First-principles data

Hf2AlC MAX phase [P63/mmc] by PET-MAD-S 1.6 (machine-learned potential) => energy of formation -0.80 eV per atom
NaMg2AlSe4 [I-42m] by DD-RSH-CAM => theoretical band gap 4.16 eV
RuTlF6 [R-3m], (11-20) surface, 3.9 Å film by r²SCAN+SOC => largest spin moment on one atom 2.171 μB, largest orbital moment on one atom, in size 0.033 μB
Ag3Zn3Ga2(010) surface [#12], 5.1-Å-thick slab by HSE06 => theoretical band gap 0.00 eV
TiNb2Co4Ge4 [#44] by MACE-MPA-0 (machine-learned potential) => energy of formation -0.41 eV per atom
Sc4GaC2Bi(11-20) surface [#187], 6.7-Å-thick slab by LDA => work function 3.23 eV
Mg2Ag5Cu [Pbam], Zn substituting for Mg, 1 in 8 by optB86b-vdW (remark: doubtful: it includes the strain energy of another functional's geometry) => substitution energy 0.48 eV
magnesium selenate [#62], magnesium-site gold, 1 out of 8 by OFR2 => net spin moment of the cell 1 μB, largest spin moment on one atom 0.532 μB
coldwellite (Pd3Ag2S), (001) face, 3.6-Å-thick slab by r²SCAN => surface energy 1.09 J/m²
BaZnTiSe4(101) surface [#125], 9.6-Å-thick slab by LDA => electron affinity 3.90 eV
RbKPdC2 [#156], carbon-site nitrogen (site 2 of 2), 1 out of 12 by r²SCAN => theoretical widest gap near the Fermi level 1.443 eV, theoretical gap between filled and empty levels 0.000 eV
BaMnWO6 [#149] by MS-B86bl => largest spin moment on one atom 2.756 μB
Y2TiNbSi2 [#115], neutral antisite titanium on the niobium sublattice, periodic cell with 24 atoms by r²SCAN (remark: doubtful: the cells may be in different spin or electronic states, so their differences needn't come from the stated change) => spin polarisation near the Fermi level 17.89 %, net spin moment of the cell 4.963 μB
Fe8Sn [I4/mmm], (001) surface, 3.6 Å film by HSE06 (remark: doubtful: it includes the strain energy of another functional's geometry) => surface energy 0.70 J/m²
Sr4PbS5(100) surface [#139], 8.4-Å-thick slab by HSE06 => theoretical smallest direct gap 2.610 eV
Mg2RhNiSb2 [#72] by HSE06 => theoretical band gap 0.00 eV